Within HSE, interstitial H near the interface of SiO2 on Si0.75Ge0.25(110) strained to Si (8.5 Å into the Si0.75Ge0.25 from interface 2, bonded to 2 Si at charge +1, bonded to 1 Si at charge -1, Fermi level at the VBM of Si0.75Ge0.25, against H2 molecules) (remark: one site in one model; not checked against measurements) is found to have a formation energy (charge +1) of 1.09 eV, a formation energy (charge 0) of 1.80 eV and a formation energy (charge -1) of 2.03 eV.

N on O's site in amorphous In-Ga-Zn oxide (In:Ga:Zn = 4:1:1) (at an O site originally bonded to In at 2.07 Å, In at 2.10 Å, In at 2.23 Å, Fermi level at the conduction band minimum, against ½N2 and ½O2) was studied in HSE06 (relaxed in HSE06) (remark: a learned potential made the glass; not checked against measurements, and a related check on crystals missed; one site in one model), where its formation energy (charge +1) equals 4.56 eV, its formation energy (charge 0) equals 4.70 eV and its formation energy (charge -1) equals 4.33 eV.